We ran MACE-MPA-0 (machine-learned potential) on Ag2CoAl (Fm-3m) and found that its volume per atom is 15.2 Å3/atom.

We ran LDA on MoNb (No. 65) and found that its volume per atom is 16.1 Å3/atom.

We ran LAK on NbTaNa$_{2}$O$_{6}$ (No. 25) (P = 6 GPa) and found that its volume per atom is 12.4 Å3/atom.

We ran PBE+D3(BJ) on CaSnO2 (P4mm) and found that its volume per atom is 17.1 Å3/atom.

We ran r2SCAN on TiSnSi$_{2}$O$_{8}$ (No. 65) and found that its volume per atom is 9.5 Å3/atom.

When ZnMgO$_{2}$ (No. 187) is calculated with PBEsol, the volume per atom is 11.2 Å3/atom.

When Pd3PtGe2Si2 (Pm) is calculated with PBEsol, the volume per atom is 15.3 Å3/atom.

We ran PBE+U on CoKSbO$_{4}$ (No. 148) and found that its volume per atom is 17.3 Å3/atom.